- monoclinic WInO4 in P2_1/c, no. 14, S atom occupying an O lattice site (2-fold site), 1 in 16: DFT-r2SCAN density of states within about 0.4 eV of the Fermi level 0.338 states/eV per atom
- Fe12CoNiPt2 in I4/mmm: DFT-PBEsol density of states within about 0.4 eV of the Fermi level 0.917 states/eV per atom, spin polarisation near the Fermi level -45.57 %, largest spin moment on one atom 2.691 μB, energy of mixing from Fe6CoPt and Fe6NiPt in the P4/mmm structure 2.323 meV/atom
- tetragonal TiTaCo2Al4 in P4mm, no. 99, Zn atom occupying an Al lattice site (next to 4 Co and 4 Ti), 6.25% Zn: DFT-HSE06 density of states within about 0.4 eV of the Fermi level 0.418 states/eV per atom
- HfZrTaSi6 in P2, neutral Hf vacancy, 36-atom cell: HSEsol density of states within about 0.4 eV of the Fermi level 0.261 states/eV per atom